Computed values

We ran r2SCAN+D3(BJ)-ATM on a neutral Ge vacancy defect (VGe) (next to 2 Ge and 7 Sc) in Sc$_3$Ge$_4$ (Cmcm, no. 63) (42-atom cell, Ge-rich growth conditions) (remark: doubtful: it includes the strain energy of another functional's geometry) and found that its defect formation energy is 1.79 eV.
When a neutral Na vacancy defect (VNa) in Rb$_2$NaAlH$_6$ (Fm$\bar{3}$m, no. 225) (vs. pure elements, 40 atoms/cell) is calculated with DFT-r2SCAN, the defect formation energy is 2.84 eV.
We ran DFT-PBEsol on a neutral Pd vacancy defect (VPd) in SrPd$_2$Zn (C2/m, no. 12) (vs. pure elements, 36 atoms/cell) and found that its defect formation energy is 1.91 eV.
When a neutral interstitial H atom in Ba₂CuO₆Te (#139) (30-atom supercell, referenced to the pure elements) is calculated with DFT-HSE06 (remark: doubtful: it includes the strain energy of another functional's geometry), the defect formation energy is 0.29 eV.
When a neutral Au vacancy defect (VAu) in HfPdAu$_2$ (Pmmn, no. 59) (vs. pure elements, 32 atoms/cell) is calculated with DFT-PBEsol, the defect formation energy is 1.82 eV.
When a neutral S vacancy defect (VS) (site 2 of 6) in CdZn$_5$S$_6$ (Cm, no. 8) (vs. pure elements, 24 atoms/cell) is calculated with DFT-r2SCAN, the defect formation energy is 3.53 eV.
When neutral antisite Se on the Te sublattice (SeTe) (next to 1 Cd and 3 Hg) in Cd$_2$Hg$_4$Se$_3$Te$_3$ (Cm, no. 8) (vs. pure elements, 36 atoms/cell) is calculated with rMS-RPBEl (remark: doubtful: it includes the strain energy of another functional's geometry), the defect formation energy is -0.01 eV.
When a neutral Ge-on-Sn antisite (next to 3 Ge and 1 Sn) in SnGe (Cm) (36-atom cell, Ge-rich) is calculated with DFT-r2SCAN, the defect formation energy is 0.24 eV.